Computed values

With r²SCAN+U+rVV10, we obtain for TlCrCl3 [#9] a volume of 24.7 Å³/atom.